Computed values

formula & space group & system & functional & remark & result \\
\hline
CuBO2 & I-42d & interstitial H, in the growth that favours it most & r2SCAN with HSE06 band edges & - & E$_f$(q = +1, E$_F$ = E$_{VBM}$) 0.98 eV; E$_f$(q = 0, E$_F$ = E$_{VBM}$) 2.44 eV; E$_f$(q = -1, E$_F$ = E$_{VBM}$) 4.63 eV \\
(100) AuFe$_2$Pd$_3$ surface & P4/mmm & terminated by half a layer of Fe$_2$Au over 3 Pd & r2SCAN & - & outward displacement of the outermost Fe atoms relative to the slab centre -0.33 Å; outward displacement of the outermost Au atoms relative to the slab centre 0.11 Å \\
(10$\bar{1}$0) Au$_2$MgScZn$_2$ surface & P$\bar{3}$m1 & terminated by half a layer of AuZn over AuZn and, on the other side, terminated by half a layer of AuZn over ScMg & r2SCAN & - & surface energy γ̄ (mean of top and bottom surfaces) 1.42 J/m²; average of the principal surface stresses (mean of both faces, tension positive) 0.7 N/m \\
GaHgSbTe & R3m & - & r2SCAN+rVV10 & - & N(E$_F$) including spin-orbit coupling 0.00 per eV per atom \\
α-quartz SiO2 & P3221 & As on Si's site next to P on Si's site & r2SCAN & the host may rearrange around As_Si–P_Si(0) & trap level E$_t$ − E$_v$ (2+/0) 1.91 eV \\
M-YTaO4 & C2/c & interstitial Y & r2SCAN with HSE06 band edges & - & 300 K emission peak width (FWHM) for capture of a VBM hole by the +2 charge state 0.50 eV \\
Cu$_2$MoSe$_4$ & P$\bar{4}$2m & - & r2SCAN+rVV10 & - & monolayer EA 4.36 eV; vertical distance between the top and bottom atoms of a layer 2.81 Å; layer strain upon isolation from the bulk 0.0 %; centre-to-centre layer separation in the crystal 5.48 Å; closest atomic contact between neighboring layers 3.78 Å \\
2H-MoS2 & P63/mmc & Re on Mo's site next to Se on S's site & HSE06 & - & trap level E$_t$ − E$_v$ (1+/0) 1.00 eV; trap depth E$_c$ − E$_t$ (1+/0) 0.43 eV; trap level E$_t$ − E$_v$ (0/1-) 1.42 eV; trap depth E$_c$ − E$_t$ (0/1-) 0.02 eV \\
Li$_5$O$_6$Re & C2/m & point defect V$_\text{Re}$ & r2SCAN with HSE06 band edges & - & trap depth E$_c$ − E$_t$ (3+/2+) 2.68 eV; trap level E$_t$ − E$_v$ (1+/0) 2.76 eV; trap depth E$_c$ − E$_t$ (1+/0) 0.84 eV; trap level E$_t$ − E$_v$ (2-/3-) 3.33 eV; trap depth E$_c$ − E$_t$ (2-/3-) 0.27 eV \\
magnesia & - & migration of the Ga$_\text{Mg}$–V$_\text{Mg}$ pair, rock-salt, 1- charge state & RPA+ on HSE06's orbitals & this method missed its lab check & 3D migration barrier 2.04 eV \\
Cd2BeO3 & Cmc21 & Al on Be's site, in the growth that favours it most & r2SCAN with HSE06 band edges & further charges may be stable; Its formation energy is below zero at every Fermi level, so either the crystal takes up this defect in bulk, or a competing phase that would limit it isn't listed & defect formation enthalpy with the Fermi energy at midgap -1.45 eV \\
(001) Ag$_2$CdS$_2$Se$_2$Si surface & C2 & terminated by half a layer of Cd over Se, from the bulk band edges & HSE06 & - & electron affinity (EA) 4.2 eV \\
stannous sulfate & P$\bar{1}$ & - & r2SCAN+rVV10 & - & ionisation energy of the monolayer 6.88 eV; monolayer EA 1.84 eV; vertical distance between the top and bottom atoms of a layer 3.37 Å; centre-to-centre layer separation in the crystal 5.22 Å; closest atomic contact between neighboring layers 2.92 Å \\
(110) P$_3$Sr surface & C2/m & terminated by Sr over P & r2SCAN & - & surface energy γ 0.8 J/m² \\
C$_3$Ta$_2$Ti$_2$ & C2/m & - & r2SCAN & - & Ti–C nearest-neighbor distance 2.11 Å; Ta–C nearest-neighbor distance 2.14 Å \\
Au$_2$K$_2$S$_4$Sn & P$\bar{1}$ & point defect H$_\text{i}$, in the growth that favours it most & r2SCAN+rVV10 with HSE06 band edges & further charges may be stable & E$_f$(q = +1, E$_F$ = E$_{VBM}$) 0.05 eV; E$_f$(q = -1, E$_F$ = E$_{VBM}$) 3.50 eV \\
(110) barium magnesium fluoride surface & Cmcm & terminated by F over Ba & r2SCAN & - & E$_{SS}$ − E$_V$ (filled surface states) 0.64 eV; isotropic surface stress f (tensile positive) 0.4 N/m \\
(100) BaCuLaS$_3$ surface & Pnma & terminated by S over S (out of LaS), La (out of LaS) and Cu & r2SCAN & - & outward displacement of the outermost S atoms relative to the slab centre 0.06 Å \\
(0001) ordered Ba$_{0.5}$Ca$_{0.5}$As surface & P$\bar{6}$m2 & terminated by half a layer of Ba over As & r2SCAN+rVV10 & The ionisation energy lies outside the usual range, so it may be wrong & isotropic surface stress f (tensile positive) -0.1 N/m \\
Cu$_2$S$_3$Si & Cmc2$_1$ & point defect P$_\text{Si}$ & DD-RSH-CAM & further charges may be stable & trap level E$_t$ − E$_v$ (1+/1-) 1.15 eV; trap depth E$_c$ − E$_t$ (1+/1-) 1.86 eV \\
VO(S2O7)(SO4) & P-1 & (010) surface, ending in O over O and O, from the bulk band edges & r2SCAN+rVV10 & - & electron affinity (EA) 8.6 eV \\
Dy3InS6 & Pnnm & (010) surface, ending in half a plane of In over S & r2SCAN & 4f levels left out & E$_{SS}$ − E$_V$ (filled surface states) 0.46 eV; isotropic surface stress f (tensile positive) -0.5 N/m \\
CdTe$_{0.114}$S$_{0.886}$ & F$\bar{4}$3m & random-alloy phase & r2SCAN+rVV10 & - & average nearest-neighbor distance d(Cd–Te) 2.78 Å; average nearest-neighbor distance d(Cd–S) 2.54 Å \\
Al2Mo3O12 & Pbcn & Nb on Mo's site, site 8d at 0.15 0.1 0.38 & r2SCAN with HSE06 band edges & - & trap level E$_t$ − E$_v$ (0/1-) 1.86 eV; trap depth E$_c$ − E$_t$ (0/1-) 3.42 eV \\